{"formula": "gas-phase dissociation AlCl(NEtMe)⁺ (rearranged) → AlCl⁺ + NEtMe", "xc": "ωB97M-V//ωB97X-D3(BJ)", "remark": "not checked against measurements", "dissociation energy at 0 K [eV]": 4.49}
{"formula": "amorphous indium gallium zinc oxide with an atomic ratio of In:Ga:Zn = 2:3:1", "case": "In atom (with a share of the trapped electrons; neighbours O at 2.19, 2.21, 2.22 and 2.33 Å; nearest metal In at 3.25 Å; 2.2 Å from the defect) at an O vacancy (charge 0; the missing O was bonded to 2 In and 1 Ga; nearest metals In at 2.2 Å, In at 2.3 Å, Ga at 2.9 Å, In at 3.0 Å and Zn at 3.4 Å)", "xc": "HSE06 ΔSCF on r2SCAN geometries", "remark": "not checked against measurements; a learned potential made the glass; it may ionize in a larger cell", "core-level In 3d binding-energy shift (relative to its element's mean in the defect-free film) [eV]": -1.38}
{"formula": "diamond cubic Si", "case": "Mg(Si) center, spin-polarized, total moment 2 μB at charge state 0 and 1 μB at charge state -1", "xc": "HISS", "remark": "the spin is unsure; the carrier changes its orbital on the way; such barriers missed their lab check, and real ones can be far lower", "Marcus capture barrier (electron capture at charge 0) [eV]": 0.58, "Marcus capture barrier (hole capture at charge -1) [eV]": 0.31}
{"formula": "orthorhombic (Pca2_1) Hf0.5Zr0.5O2(001) ferroelectric capacitor with Ti-terminated TiN(111) electrodes at zero bias", "case": "thickness: 8 cation planes, alloy: ordered, electrodes: TiN (B1) strained to the film, model: abrupt single-domain, P reference: cubic fluorite", "xc": "spin-polarized r2SCAN+rVV10 on geometries relaxed without spin", "remark": "the same calculation in HSE06 missed its lab check; the film became distorted at an interface", "electron barrier (interface that the polarization points away from) [eV]": 0.81, "electron barrier (interface that the polarization points toward) [eV]": 0.51, "hole barrier (interface that the polarization points away from) [eV]": 3.77, "hole barrier (interface that the polarization points toward) [eV]": 4.07}
{"formula": "AlN(10-10), with one NH2 on each top Al and one H on each top N", "case": "band of the C-H stretch of CH3 bonded to N (the highest in wavenumber of 3 such; one mode per cell) at the reacting site after the step N-H* + Hf(NEtMe)4 → N-Hf(NEtMe)3* + HNEtMe, 0.9 nm² cell", "xc": "rev-vdW-DF2", "remark": "the product may have lower forms", "harmonic wavenumber [cm-1]": 3063}
{"formula": "clean RuAl(110)", "case": "surface Ru atom (bonded to H, 6 Al and 4 Ru, and to C and Ru of the adsorbate; 0.1 Å above the adsorbate-free surface's top heavy atom) beside intact adsorbed Ru(EtCp)2, adsorption density 1.00 nm⁻²", "xc": "RPBE ΔSCF on r2SCAN+rVV10 geometries", "remark": "its lab check passed, but had no case like this; partly dissociated, with a bond stretched by over 18%; at best metastable, as a reacted form is lower", "core-level Ru 3d5/2 binding-energy shift (relative to the substrate's own line) [eV]": 0.28}
{"formula": "gas-phase reaction AuMe(py) → AuMe + pyridine", "case": "py: pyridine", "xc": "a collision-limit estimate on ωB97M-V//PBE0-D3(BJ)", "remark": "not checked against measurements", "log10 of an upper bound on the high-pressure rate constant in s⁻¹ (200 °C)": 3.0, "log10 of an upper bound on the high-pressure rate constant in s⁻¹ (300 °C)": 5.5, "log10 of an upper bound on the high-pressure rate constant in s⁻¹ (400 °C)": 7.3}
{"formula": "electron-impact cracking of Co(C2H4)2 gas to Co(C2H4)⁺ + C2H4 + 2e⁻", "xc": "r2SCAN-D4//ωB97X-D3(BJ)", "remark": "not checked against measurements; the double hybrid and the other functionals disagree", "thermochemical threshold energy at 0 K [eV]": 8.48}